{"compound": "AlMe2Cl on clean Ir(111)", "system": "coverage 0.98 per nm², intact", "method": "r2SCAN+rVV10", "remark": "partly dissociated, with a bond stretched by over 18%", "shortest Al(adsorbate)-Ir(surface) bond length [Å]": 2.46, "shortest Cl(adsorbate)-Ir(surface) bond length [Å]": 2.48, "shortest C(adsorbate)-Ir(surface) bond length [Å]": 2.17, "largest change in aluminum-carbon bond length on adsorption [Å]": 0.362, "largest change in aluminum-chlorine bond length on adsorption [Å]": 0.155, "largest change in carbon-hydrogen bond length on adsorption [Å]": 0.014}
{"compound": "AlH3Cl adsorbed on the Al/Ir termination of IrAl(110)", "method": "rev-vdW-DF2", "remark": "a bond is so stretched that an adsorbate may be little more than its pieces", "shortest adsorbate-to-substrate Al–Ir bond distance [Å]": 2.56, "minimum Al-Al bond length between adsorbate and surface [Å]": 2.90, "shortest adsorbate-to-substrate Cl–Al bond distance [Å]": 2.53, "shortest adsorbate-to-substrate H–Ir bond distance [Å]": 1.64, "intra-adsorbate Al–Cl bond length [Å]": 2.25, "r_max(Al–H), adsorbate-internal bonds [Å]": 2.02}